4H-silicon carbide (No. 186), complex of a carbon-on-silicon antisite defect and chlorine at the carbon position (C_Si–Cl_C), hk configuration, C(h) and Si(k) sites, total magnetic moment 1 μ_B for q = 0 and 0 μ_B for q = -1
functional: HISS
remark: the same atoms are lower as another defect; depends on the cell's size; such values missed their lab check
spectral width of the emission at T = 0 K (h⁺ capture, initial q = -1): 0.52 eV

m-hafnium oxide, complex of niobium at the hafnium position and the hydrogen interstitial (Nb_Hf–Hᵢ), net spin moment: 0 μB for charge 0, 1 μB for charge -1
functional: DD-r2SCAN
remark: such values missed their lab check
0 K emission peak width (FWHM) for capture of a CBM electron by the 0 charge state: 0.54 eV

periclase (magnesium oxide), mercury at the magnesium position (Hg_Mg), net spin moment: 0 μB for charge 0, 1 μB for charge -1
functional: r²SCAN
remark: such values missed their lab check
spectral width of the emission at T = 0 K (h⁺ capture, initial q = -1): 0.72 eV

hexagonal gallium nitride, complex of calcium at the gallium position and a gallium monovacancy (Ca_Ga–V_Ga), net spin moment: 0 μB for charge 0, 1 μB for charge -1
functional: HSE06
remark: such values missed their lab check
spectral width of the emission at T = 0 K (h⁺ capture, initial q = -1): 0.48 eV

rutile TiO2 (P42/mnm), Ru on Ti's site, net spin 2 μB at charge 0 and 1 μB at charge -1
functional: DD-r2SCAN
remark: depends on the cell's size; the host also self-traps holes; such values missed their lab check
spectral width of the emission at T = 0 K (h⁺ capture, initial q = -1): 0.50 eV